Calculated properties

According to r²SCAN+rVV10, tetragonal (P42/nmc) HfO2 with Al on 6.25% of the cation sites and W on 3.12% of the cation sites (stress-free, one quasi-random Hf29Al2WO64 cell) (remark: not checked against measurements; the tetragonal cell is distorted, and is tetragonal only on average) has an average ion-clamped dielectric constant ε_∞ of 4.69.

At the r²SCAN+rVV10 on rev-vdW-DF2 geometries level, an ordered monolayer of the carboxylic acid C19H38O2 (R-COOH → RCOO* + H*, R = octadecyl, H* on a surface anion) on clean h-La2O3(0001) surface (remark: this kind of calculation missed its lab check; at one density or more, includes a rearrangement of the surface) shows a surface density that minimises the energy per adsorbed molecule (2.99, 3.74 and 4.99 compared) of 3.74 molecules/nm².

According to r²SCAN+rVV10, single Mg atom on unsupported 1H-phase MoSe2 monolayer with one substitutional O at an upper-face Se site (at the first-order saddle point of the penetration path) has a nearest-neighbour Mg–Mo distance of 2.65 Å and a deformation energy, E_def, of the 2D sheet of 6.36 eV.

At the PBE0-D3(BJ)/SMD//B3LYP-D4 level, the aqueous cleavage of the Si-O bond of Si(OH)2-O in the ring Si(OH)2O(SiH2O)3 (a cluster model of SiO2) by H3PO4 with H3O⁺ (3 further explicit waters, etchant at 1 mol/L, its parts already together, associative path) (remark: this method missed its lab check) shows a G(reactant complex) − G(separated reactants) at 25 °C of 25.0 kJ/mol, a Gibbs energy of activation for TS1 measured from the separated reactants (Si-O formation and H transfer, 25 °C) of 68.8 kJ/mol, a ΔG(INT1, adduct) at 25 °C relative to separated reactants of 52.7 kJ/mol, a ΔG of the second intermediate vs. separated reactants (adduct, 25 °C) of 60.0 kJ/mol, a Gibbs free energy at 25 °C of the 3rd activated complex (Si-O bond scission plus 2 hydrogen transfers) minus that of the isolated reactants of 68.7 kJ/mol and a product-complex free energy at 25 °C, referenced to the free reactants of 30.5 kJ/mol.

According to HSE06 on r²SCAN geometries, an O atom (bonded to 2 Ga and 2 Zn; 2.72 Å from the defect) at an O vacancy holding two H (charge 0; as two H on metals; the missing O was bonded to 2 Ga and 1 Zn; nearest metals Ga at 1.7 Å, Ga at 2.0 Å, Zn at 2.4 Å, Zn at 3.0 Å and Zn at 3.3 Å) in gallium zinc oxide (amorphous, 1 Ga per 1 Zn) (remark: such values missed their lab check; a learned potential made the glass) has a ¹⁷O quadrupolar coupling constant C_Q of 4.38 MHz.

At the r²SCAN+rVV10 level, Ge- and Ti-codoped o-Hf0.5Zr0.5O2 (Pca2₁), Ge at 6.25% and Ti at 6.25% of the cation sublattice (zero stress, single Hf14Zr14Ge2Ti2O64 SQS cell, homogeneous polarization switching with polar and spacer layers interchanged) (remark: not checked against measurements; another path to the same state is lower) shows a polarization switching barrier of 34.5 meV per formula unit.

At the rev-vdW-DF2//r²SCAN+rVV10 level, the reaction O-Ta(NMe2)4* + N2H4 → O-Ta(NMe2)3(NHNH2)* + HNMe2 (co-reactant's ligand exchange; following O-H* + Ta(NMe2)5 → O-Ta(NMe2)4* + HNMe2; the grafted Ta is bonded to one O of the surface) on α-cristobalite SiO2(101) with a single-silanol density of 4.9 nm⁻² (1.63 nm² supercell) (remark: r2SCAN+rVV10 missed its lab check on barriers; a barrierless path may exist; a higher saddle may lie on the way; the saddle covers only a later part of the step) shows an energy barrier from the path's initial state of 0.01 eV, a ΔE_TS (vs. separated reactants) of -1.14 eV and an overall ΔE‡ including the desorption step (greatest rise from any state to any that follows it) of 0.99 eV.

At the r²SCAN+rVV10 level, Nb on N's site in free-standing monolayer h-BN (remark: the same atoms are lower as another defect; the conduction band edge is a weakly bound state; such values missed their lab check) shows a donor ionization energy (1+/0) of 4.00 eV and an E_CBM - E(0/1-) of 1.47 eV.

At the level of a mean-field microkinetic model on optB88-vdW//rev-vdW-DF2 (worse than guessing on published processes), Pt thermal ALD on Pt(111) with Pt(acac)2 as precursor, O3 as first co-reactant and H2 as second co-reactant (doses: 10 Pa for 2 s then 100 Pa for 10 s then 100 Pa for 10 s, with 5 s purges, acac: acetylacetonate) (remark: this model missed its lab check; the model has no sink for the precursor's carbon, so any that stays limits growth; self-limited growth) shows a net GPC (Pt, 100 °C) of 2.7 atoms/nm², a net GPC (Pt, 200 °C) of 4.0 atoms/nm² and a net GPC (Pt, 300 °C) of 4.8 atoms/nm².

At the PBEsol on r²SCAN geometries level, substitutional B on the Ta site in amorphous Ni50Ta50 (mean across local environments, one per site) (remark: not checked against measurements; a learned potential made the glass; only 2 sites gave a value) shows a site-substitution energy against elemental bulk B and Ta of 0.14 eV.

According to HSE06 hybrid DFT, an O vacancy (charge +1; the missing O was bonded to 2 Ga and 1 Zn; nearest metals Zn at 1.8 Å, Ga at 1.8 Å, Ga at 2.9 Å, Ga at 3.2 Å and Ga at 3.2 Å) in amorphous indium gallium zinc oxide with an atomic ratio of In:Ga:Zn = 1:2:1 (remark: not checked against measurements; a learned potential made the glass) has an energy relative to the average of the states with one more and one fewer electron (positive means this form is never stable) of 1.55 eV.

According to DD-r²SCAN + one-dimensional multiphonon theory with HSE06 coupling, C on the O site (CO) in polar orthorhombic HfO2 (Pca2_1) (on O bonded to 4 Hf at 2.18 Å on average, magnetization 0 μB per cell at charge +4 and 1 μB per cell at charge +3, not the lowest-energy form at charge +3) (remark: it has rearranged away from the named sites; from an extrapolated curve; near or past the s-wave limit, so it only shows fast capture; such values missed their lab check badly, and real capture can be far faster) has a direct multiphonon-emission cross section for conduction-band electron capture at room temperature, q = +4 of 1.6e-14 cm².

According to ωB97M-V/SMD//B3LYP-D4, hydrolytic Si–N scission by the acid H3O⁺(aq) in a SiF3-NHSiF3 cluster representing silicon nitride (3 additional explicit water molecules, 1 M etchant, associative mechanism) (remark: this method missed its lab check; the change with temperature is unreliable; probably too high, as the hydronium must stay beside the bond; ωB97M-V's Si-N barriers are far below those from measured etch rates) has a Gibbs free energy of activation ΔG‡ at 80 °C for the greatest climb from the reactants or any previously reached minimum of 61.8 kJ/mol, a per-bond log10 TST rate (rate in s⁻¹) for 1 M etchant at T = 80 °C of 3.7, a Gibbs free energy of activation ΔG‡ at 160 °C for the greatest climb from the reactants or any previously reached minimum of 79.4 kJ/mol and a per-bond log10 TST rate (rate in s⁻¹) for 1 M etchant at T = 160 °C of 3.4.

At the LAK on r²SCAN geometries level, an O atom (bonded to 2 In, 1 Ga and 1 Zn; 2.93 Å from the defect) at an O vacancy (charge +2; the missing O was bonded to 2 In and 2 Zn; nearest metals Zn at 2.3 Å, In at 2.3 Å, In at 2.3 Å, Zn at 2.8 Å and Zn at 3.2 Å) in amorphous In-Ga-Zn oxide (In:Ga:Zn = 1:1:2) (remark: such values missed their lab check; a learned potential made the glass) shows a ¹⁷O quadrupolar coupling constant C_Q of -1.94 MHz.

At the harmonic transition-state theory on RPBE//rev-vdW-DF2 level, the reaction (EtCp)* → cyclo[C(CHCH3)CHCHCHCH]* + H* on Ni/Si-terminated NiSi(010) (axes b < a < c) shows a 200 °C forward rate constant, log10(k/s⁻¹) of 6.6, a 300 °C forward rate constant, log10(k/s⁻¹) of 7.8, a 400 °C forward rate constant, log10(k/s⁻¹) of 8.7 and a log10 of the reverse rate constant in s⁻¹ at 300 °C, per site at unit coverages of 4.5.

According to HSE06 hybrid DFT, vacant O site near the boundary between SiO2 and GaN(1-100) (interface 1, depth 3.9 Å into a-SiO2, 2 silicon neighbors) (remark: one site in one model) has a net spin magnetic moment in charge state +1 of 1 μ_B, a closest Si–Si distance across the vacancy at charge +1 of 2.70 Å and a peak single-atom spin from Hirshfeld population analysis, on Si, in the +1 charge state of 0.30 μ_B.